Calculated properties

Within r²SCAN, LaY [Fd-3m] is found to have a calculated band gap Eg of 0.00 eV. Experiment gives LaY (phase not stated) a band gap of 0 eV (a metal, no gap).
Within HSE06 with spin-orbit coupling, CaGe3HCl5 [P3m1] is found to have a calculated band gap Eg of 1.66 eV.
TaPdAu [Pmmm] was studied in r²SCAN, where its calculated band gap Eg equals 0.00 eV.
Within HSE, Rb2HgF4 [I4/mmm] is found to have a calculated band gap Eg of 3.57 eV.
CuCrSe2 [R3m] was studied in HSE, where its calculated band gap Eg equals 1.06 eV.
Within GGA-PBEsol, LiBi2SbO6 [R3] is found to have a calculated band gap Eg of 3.09 eV.
Within HSE, cubic spinel Zn2GeO4 [Fd-3m] is found to have a calculated band gap Eg of 3.48 eV. Measurements on Zn2GeO4 (R-3) find a band gap of 4.68 eV.
Within rev-vdW-DF2, PbI4 [R-3m] is found to have a calculated band gap Eg of 0.64 eV.
Within r²SCAN, Na4AsH [Cmc2_1] is found to have a calculated band gap Eg of 1.60 eV.
Within DD-r2SCANH with spin-orbit coupling, Tl2Ba3I8 [P1] is found to have a calculated band gap Eg of 4.26 eV.
Within r²SCAN, K2Li3InO4 [P-1] is found to have a calculated band gap Eg of 3.20 eV.
MgPdF4 [I-4] was studied in HSE, where its calculated band gap Eg equals 2.99 eV.